Calculated properties

rhombohedral LaAlO3 [R-3c], germanium-for-lanthanum substitution; r²SCAN; dNN(Ge–O) at q = +1 1.88 Å; distance of the Ge atom from the lattice site, charge +1 1.06 Å; dNN(Ge–O) at q = -1 2.07 Å; distance of the Ge atom from the lattice site, charge -1 0.57 Å